Simulation summary

With r2SCAN+rVV10, we obtain for the reaction OH* + aniline → NHPh* + H2O (surface group's replacement) on hydroxylated bixbyite Y2O3(111), with 3.1 bridging OH per nm² (1.94 nm² cell) (remark: the product isn't quite the equation's) a length of the new Y-N bond in the product of 2.37 Å.